First-principles data

According to LDA, Cu₆Zn₂N in Fm-3m has a density of states N(E) averaged over approximately EF ± 0.2 eV of 0.381 states/eV per atom.
At the PBEsol level, PbGeSiN₄ in Imma shows an average volume per atom of 11.1 A^3/atom.
According to PET-OMat-S (machine-learned potential), BaAuZn2Si in I4mm has an average volume per atom of 22.1 A^3/atom.
At the PBEsol level, Na₂YBiO₄ in P2/m (pressurized to 2.5 GPa) (remark: doubtful: two programs disagree under PBEsol) shows a static relative permittivity of 31.3.